First-principles data

hexagonal Cs₂Mo₃O₁₂Se (P6₃) / r2SCAN / Cs 5p orbital occupancy per atom: 6.0 / centroid of the occupied Cs 5p PDOS (E_VBM = 0): -5.99 eV / Mo 4d orbital occupancy per atom: 3.4 / centroid of the occupied Mo 4d PDOS (E_VBM = 0): -4.06 eV / Se 4p orbital occupancy per atom: 2.1 / centroid of the occupied Se 4p PDOS (E_VBM = 0): -4.16 eV
triclinic C₂₈H₂₄N₈O₁₀Zn (P1̄) / r2SCAN+rVV10 / N 2p orbital occupancy per atom: 3.7 / centroid of the occupied N 2p PDOS (E_VBM = 0): -5.51 eV / H 1s orbital occupancy per atom: 0.6 / centroid of the occupied H 1s PDOS (E_VBM = 0): -7.33 eV
Tl3CeSc2S6 (C2/m) / r2SCAN+rVV10 / Tl 6s orbital occupancy per atom: 1.9 / centroid of the occupied Tl 6s PDOS (E_VBM = 0): -5.59 eV / Tl 6p orbital occupancy per atom: 0.9 / Ce 5d orbital occupancy per atom: 1.8 / Ce 4f orbital occupancy per atom: 1.2 / centroid of the occupied Ce 4f PDOS (E_VBM = 0): -0.33 eV
SrNiRhGa2 (I-4m2) / r2SCAN / Ga 4p orbital occupancy per atom: 2.4 / centre of gravity of the occupied Ga 4p states with respect to the Fermi energy: -2.58 eV
tetragonal Rh₂ScSi₂ (I4/mmm) / r2SCAN / Sc 3d orbital occupancy per atom: 1.8 / centre of gravity of the occupied Sc 3d states with respect to the Fermi energy: -2.22 eV / Rh 4d orbital occupancy per atom: 8.4 / centre of gravity of the occupied Rh 4d states with respect to the Fermi energy: -3.52 eV / Si 3p orbital occupancy per atom: 2.9 / centre of gravity of the occupied Si 3p states with respect to the Fermi energy: -4.19 eV
monoclinic Au₅Ca₄Ge₃ (Cm) / r2SCAN / Au 5d orbital occupancy per atom: 9.7 / centre of gravity of the occupied Au 5d states with respect to the Fermi energy: -4.86 eV / Ge 4s orbital occupancy per atom: 1.6 / centre of gravity of the occupied Ge 4s states with respect to the Fermi energy: -8.65 eV / Ge 4p orbital occupancy per atom: 3.5 / centre of gravity of the occupied Ge 4p states with respect to the Fermi energy: -2.96 eV
monoclinic Fe₂Cs₉O₈ (C2/c) / r2SCAN+U / Cs 5p orbital occupancy per atom: 5.9 / centre of gravity of the occupied Cs 5p states with respect to the Fermi energy: -9.00 eV / Fe 3d orbital occupancy per atom: 5.8 / centre of gravity of the occupied Fe 3d states with respect to the Fermi energy: -4.96 eV / O 2p orbital occupancy per atom: 5.3 / centre of gravity of the occupied O 2p states with respect to the Fermi energy: -1.96 eV
orthorhombic AmAuCsSe₃ (Cmcm) / r2SCAN+rVV10 / Cs 5p orbital occupancy per atom: 6.0 / centre of gravity of the occupied Cs 5p states with respect to the Fermi energy: -8.37 eV / Au 5d orbital occupancy per atom: 9.5 / centre of gravity of the occupied Au 5d states with respect to the Fermi energy: -3.91 eV / Am 6d orbital occupancy per atom: 2.3 / Am 5f orbital occupancy per atom: 6.4
Sr2AmRuO6 (P21/c) / r2SCAN / O 2p orbital occupancy per atom: 4.9 / centre of gravity of the occupied O 2p states with respect to the Fermi energy: -3.88 eV
tetragonal ordered Hf₀.₅Ti₂.₅In (I4/mmm) / r2SCAN / Hf 5d orbital occupancy per atom: 3.2 / centre of gravity of the occupied Hf 5d states with respect to the Fermi energy: -1.29 eV / Ti 3d orbital occupancy per atom: 2.9 / centre of gravity of the occupied Ti 3d states with respect to the Fermi energy: -1.09 eV / In 5s orbital occupancy per atom: 1.2 / centre of gravity of the occupied In 5s states with respect to the Fermi energy: -6.01 eV
cubic Ru₆Mo₂B (Fm3̄m) / r2SCAN / Mo 4d orbital occupancy per atom: 5.0 / centre of gravity of the occupied Mo 4d states with respect to the Fermi energy: -3.02 eV / Ru 4d orbital occupancy per atom: 7.2 / centre of gravity of the occupied Ru 4d states with respect to the Fermi energy: -3.09 eV / B 2p orbital occupancy per atom: 2.4 / centre of gravity of the occupied B 2p states with respect to the Fermi energy: -5.06 eV
tetragonal Zn₃CrHf₄ (P4/mmm) / r2SCAN / Hf 5d orbital occupancy per atom: 3.4 / centre of gravity of the occupied Hf 5d states with respect to the Fermi energy: -2.00 eV / Cr 3d orbital occupancy per atom: 5.1 / centre of gravity of the occupied Cr 3d states with respect to the Fermi energy: -1.79 eV / Zn 3d orbital occupancy per atom: 9.9 / centre of gravity of the occupied Zn 3d states with respect to the Fermi energy: -7.41 eV
monoclinic RhCoKSe₃ (P2₁/m) / r2SCAN / Se 4p orbital occupancy per atom: 4.6 / centroid of the occupied Se 4p PDOS (E_VBM = 0): -3.26 eV
tetragonal InPd₃Zr₈ (P4/mmm) / r2SCAN / Zr 4d orbital occupancy per atom: 3.0 / centre of gravity of the occupied Zr 4d states with respect to the Fermi energy: -1.71 eV / Pd 4d orbital occupancy per atom: 9.2 / centre of gravity of the occupied Pd 4d states with respect to the Fermi energy: -3.85 eV / In 5s orbital occupancy per atom: 1.1 / centre of gravity of the occupied In 5s states with respect to the Fermi energy: -6.17 eV
C11H15N5O3 (P-1) / r2SCAN+rVV10 / C 2p orbital occupancy per atom: 2.5 / centroid of the occupied C 2p PDOS (E_VBM = 0): -5.80 eV / H 1s orbital occupancy per atom: 0.6 / centroid of the occupied H 1s PDOS (E_VBM = 0): -6.47 eV / O 2p orbital occupancy per atom: 4.7 / centroid of the occupied O 2p PDOS (E_VBM = 0): -3.59 eV
La12Cu5Bi (Immm) / r2SCAN / Bi 6s orbital occupancy per atom: 1.7 / centre of gravity of the occupied Bi 6s states with respect to the Fermi energy: -11.00 eV / Bi 6p orbital occupancy per atom: 3.7 / centre of gravity of the occupied Bi 6p states with respect to the Fermi energy: -2.62 eV
MnRhGe (Ima2) / r2SCAN / Mn 3d orbital occupancy per atom: 5.5 / centre of gravity of the occupied Mn 3d states with respect to the Fermi energy: -3.28 eV / Rh 4d orbital occupancy per atom: 8.4 / centre of gravity of the occupied Rh 4d states with respect to the Fermi energy: -3.11 eV / Ge 4s orbital occupancy per atom: 1.4 / centre of gravity of the occupied Ge 4s states with respect to the Fermi energy: -9.82 eV
Sc5SbTe4 (I4/m) / r2SCAN+rVV10 / Sc 3d orbital occupancy per atom: 2.0 / centre of gravity of the occupied Sc 3d states with respect to the Fermi energy: -2.82 eV / Sb 5s orbital occupancy per atom: 1.6 / centre of gravity of the occupied Sb 5s states with respect to the Fermi energy: -10.30 eV / Sb 5p orbital occupancy per atom: 4.1 / centre of gravity of the occupied Sb 5p states with respect to the Fermi energy: -3.29 eV
trigonal Cu₂HfScGe₂ (P3m1) / r2SCAN / Sc 3d orbital occupancy per atom: 2.0 / centre of gravity of the occupied Sc 3d states with respect to the Fermi energy: -2.54 eV / Hf 5d orbital occupancy per atom: 3.2 / centre of gravity of the occupied Hf 5d states with respect to the Fermi energy: -3.08 eV / Cu 3d orbital occupancy per atom: 9.7 / centre of gravity of the occupied Cu 3d states with respect to the Fermi energy: -4.03 eV
CdAs (Pbca) / r2SCAN / Cd 4d orbital occupancy per atom: 10 / centroid of the occupied Cd 4d PDOS (E_VBM = 0): -8.97 eV / As 4s orbital occupancy per atom: 1.8 / centroid of the occupied As 4s PDOS (E_VBM = 0): -10.92 eV / As 4p orbital occupancy per atom: 4.1 / centroid of the occupied As 4p PDOS (E_VBM = 0): -2.83 eV
tetragonal YCaON (P4/mmm) / r2SCAN / Y 4d orbital occupancy per atom: 1.4 / centroid of the occupied Y 4d PDOS (E_VBM = 0): -2.27 eV / O 2p orbital occupancy per atom: 5.2 / centroid of the occupied O 2p PDOS (E_VBM = 0): -3.35 eV / N 2p orbital occupancy per atom: 4.4 / centroid of the occupied N 2p PDOS (E_VBM = 0): -1.57 eV
KCo(CO3)(PO4) (P-1) / r2SCAN+U / P 3p orbital occupancy per atom: 1.0 / centroid of the occupied P 3p PDOS (E_VBM = 0): -5.10 eV / O 2p orbital occupancy per atom: 4.8 / centroid of the occupied O 2p PDOS (E_VBM = 0): -2.93 eV
monoclinic Ta₂Te₂Se (C2/m) / r2SCAN+rVV10 / Ta 5d orbital occupancy per atom: 4.1 / centre of gravity of the occupied Ta 5d states with respect to the Fermi energy: -2.41 eV / Te 5s orbital occupancy per atom: 1.8 / centre of gravity of the occupied Te 5s states with respect to the Fermi energy: -11.50 eV / Te 5p orbital occupancy per atom: 4.1 / centre of gravity of the occupied Te 5p states with respect to the Fermi energy: -3.27 eV
trigonal Ni₂ScLaAs₂ (P3̄m1) / r2SCAN / La 5d orbital occupancy per atom: 2.2 / centre of gravity of the occupied La 5d states with respect to the Fermi energy: -2.95 eV / La 4f orbital occupancy per atom: 0.2 / centre of gravity of the occupied La 4f states with respect to the Fermi energy: -1.98 eV / Sc 3d orbital occupancy per atom: 1.9 / centre of gravity of the occupied Sc 3d states with respect to the Fermi energy: -2.89 eV
Ti3Ni12Sb (P4/mmm) / r2SCAN / Ti 3d orbital occupancy per atom: 2.9 / centre of gravity of the occupied Ti 3d states with respect to the Fermi energy: -3.03 eV / Ni 3d orbital occupancy per atom: 8.9 / centre of gravity of the occupied Ni 3d states with respect to the Fermi energy: -2.33 eV / Sb 5s orbital occupancy per atom: 1.6 / centre of gravity of the occupied Sb 5s states with respect to the Fermi energy: -11.16 eV
monoclinic C₅H₁₂GaN (P2₁/c) / r2SCAN+rVV10 / Ga 4p orbital occupancy per atom: 1.5 / centroid of the occupied Ga 4p PDOS (E_VBM = 0): -1.97 eV / C 2p orbital occupancy per atom: 3.1 / centroid of the occupied C 2p PDOS (E_VBM = 0): -4.62 eV
tetragonal AgScGe₂ (P4/mmm) / r2SCAN / Ge 4p orbital occupancy per atom: 2.9 / centre of gravity of the occupied Ge 4p states with respect to the Fermi energy: -3.36 eV
Mg3IrIn3Ge2 (P-62m) / r2SCAN / Ge 4s orbital occupancy per atom: 1.5 / centre of gravity of the occupied Ge 4s states with respect to the Fermi energy: -8.33 eV / Ge 4p orbital occupancy per atom: 3.5 / centre of gravity of the occupied Ge 4p states with respect to the Fermi energy: -2.64 eV
RbCoOsP2 (I-4m2) / r2SCAN / Rb 4p orbital occupancy per atom: 6.0 / centre of gravity of the occupied Rb 4p states with respect to the Fermi energy: -12.01 eV / Co 3d orbital occupancy per atom: 8.0 / centre of gravity of the occupied Co 3d states with respect to the Fermi energy: -1.65 eV / Os 5d orbital occupancy per atom: 7.2 / centre of gravity of the occupied Os 5d states with respect to the Fermi energy: -3.34 eV
monoclinic CeK₂I₄Cl₂ (C2/m) / r2SCAN+rVV10 / K 3p orbital occupancy per atom: 6.0 / centroid of the occupied K 3p PDOS (E_VBM = 0): -13.08 eV / Ce 5d orbital occupancy per atom: 2.1 / Ce 4f orbital occupancy per atom: 1.0 / centroid of the occupied Ce 4f PDOS (E_VBM = 0): -1.02 eV / I 5p orbital occupancy per atom: 5.3
EuLuPd2 (P4/mmm) / r2SCAN / Lu 4f orbital occupancy per atom: 14 / centre of gravity of the occupied Lu 4f states with respect to the Fermi energy: -5.09 eV / Pd 4d orbital occupancy per atom: 9.3 / centre of gravity of the occupied Pd 4d states with respect to the Fermi energy: -3.29 eV
monoclinic WRbCsSe₄ (P2₁/m) / r2SCAN+rVV10 / Cs 5p orbital occupancy per atom: 6.0 / centroid of the occupied Cs 5p PDOS (E_VBM = 0): -7.78 eV / Rb 4p orbital occupancy per atom: 6.0 / centroid of the occupied Rb 4p PDOS (E_VBM = 0): -10.25 eV / W 5d orbital occupancy per atom: 4.7 / Se 4p orbital occupancy per atom: 4.6